Computed values

Task: estimate the r2SCAN molecular dynamics result for a primary F recoil in aluminum fluoride (AlF$_{3}$) (α-AlF$_{3}$, CN = 2 (Al), 176 atoms, 0 K, knock-on ~3° off a bond direction, heading into the bonded neighbour, 3° from the closest bond, θ$_{c}$ = 124°, miss distance 0.1 Å to the Al atom 1.8 Å in front, one MD run with 56.3 eV PKA energy) (remark: the pseudopotentials are a few % off in the closest collision).
Answer: distance between the recoiling atom and its original site 342.76 fs into the recoil 0.29 Å

Task: estimate the HSE06 on r2SCAN geometries result for an O atom (bonded to 1 In and 3 Zn; 3.54 Å from the defect) at interstitial H (charge -1; as H on metal; nearest metals Zn at 1.6 Å, Zn at 1.7 Å, Zn at 2.8 Å, Zn at 3.1 Å and Zn at 3.2 Å) in non-crystalline In-Zn oxide of metal composition In:Zn = 1:3 (remark: such values missed their lab check; a learned potential made the glass; usually not the lowest form at this charge; includes a lasting rearrangement of the glass).
Answer: NQCC C_Q for ¹⁷O 2.68 MHz